Calculated properties

| Compound | Symmetry | Case | Method | Remark | Energy of substitution [eV] |
|---|---|---|---|---|---|
| Sc9Ga3O2 | P-3m1 | point defect Al_Ga (site 2 of 2), 1 out of 6 | DFT (r2SCAN) | - | 0.35 |
| Mg4Ag3In | P4/mmm | Ga substituting for In, 1 in 4 | r2SCAN+SOC | doubtful: it includes the strain energy of another functional's geometry | -0.01 |
| tetragonal diindium trisulfide | - | point defect Hg_In (site 2 of 3), 1 out of 16 | r2SCAN+rVV10 | - | 2.39 |
| Mg2Ge2PAs3 | C2 | point defect Si_Ge, 1 out of 8 | DFT (r2SCAN) | - | -0.31 |
| PdSe2 | Pa-3 | Cd substituting for Pd, 1 in 8 | PET-MAD-S 1.6 (machine-learned potential) | - | -0.18 |
| La3AgSiSe7 | P63 | S substituting for Se (site 1 of 3), 1 in 28 | SevenNet-l3i5 (machine-learned potential) | - | -0.23 |
| Sr2B2S5 | P1 | point defect K_Sr (8-fold site), 1 out of 8 | DFT (r2SCAN) | - | 3.53 |
| Mn2AlB2 (manganese aluminium boride) | P4/mbm | point defect Re_Mn, 1 out of 12 | DFT (PBEsol) | - | 0.75 |